Calculated properties

formula, system, functional, remark, result
"SiBrCH₃(ads) → SiCH₃(ads) + Br(ads) on clean Si-terminated ZrSi₂(021), axes c < a < b", -, optB88-vdW//rev-vdW-DF2, the same calculation in rev-vdW-DF2 missed its lab check, activation barrier relative to the adsorbed reactant 0.22 eV
reaction Hf(NH3)CpCl2* → Hf(NH2)CpCl2* + H* on Hf/N-terminated HfN(100), -, optB88-vdW//rev-vdW-DF2, "the same calculation in rev-vdW-DF2 missed its lab check; the barrier may be too low, as DFT didn't follow the whole path", activation barrier relative to the adsorbed reactant 0.65 eV
SiH₃N(CH₃)₂* → SiH₂N(CH₃)₂* + H* on a CoSi(100) slab (Co/Si-terminated) with a preadsorbed Cp coverage of 1.9 nm⁻², 1.56 nm² cell, r²SCAN+rVV10//rev-vdW-DF2, the same calculation in rev-vdW-DF2 missed its lab check on clean surfaces' barriers; it may split as it lands; the slab's lower magnetic state isn't used, activation barrier relative to the adsorbed reactant 0.05 eV
the reaction CH2CC* → CHCC* + H* on Al/Cu-terminated η2-CuAl(001) (axes b < c < a), -, r²SCAN+rVV10//rev-vdW-DF2, the same calculation in rev-vdW-DF2 missed its lab check, activation barrier relative to the adsorbed reactant 1.34 eV
carbon-depositing step CCC* → C2* + C* on mixed cobalt/silicon-terminated CoSi₂(110), -, r²SCAN+rVV10//rev-vdW-DF2, the same calculation in rev-vdW-DF2 missed its lab check, activation barrier relative to the adsorbed reactant 1.87 eV
"SiCl₃OH(ads) → SiCl₃(ads) + OH(ads) on Mo₃Si(110) (Si termination, O precoverage 11.8 nm⁻²)", 1.35 nm² cell, optB88-vdW//rev-vdW-DF2, "the same calculation in rev-vdW-DF2 missed its lab check on clean surfaces' barriers; the surface itself rearranges; it may split as it lands; the layer has a lower arrangement that the search missed; only an estimate, as no saddle converged", activation barrier relative to the adsorbed reactant 1.96 eV
the reaction Ir(MeCp)(chd)* → Ir(MeCp)* + chd* on Ir(211) precovered with 7.7 O per nm², "1.82 nm² cell, chd: 1,3-cyclohexadiene", RPBE//rev-vdW-DF2, "an adsorbate's ring lies on the surface, and has nearly left its metal; an adsorbed state may be short-lived; the barrier may be far too high, as the path may not begin at the reactant's lowest pose; DFT didn't follow the whole path; the reactant is unbound in this method, so this means little; the top lies below the separated reactants or products", activation barrier relative to the adsorbed reactant -0.64 eV
CH₂CHCHCH₂* → CH₂CHCHCH* + H* on the Si-terminated (101̄1) surface of hexagonal MoSi₂, -, RPBE//rev-vdW-DF2, -, "activation barrier relative to the adsorbed reactant 0.92 eV; E_a,app (from the gas-phase reactant) 0.33 eV"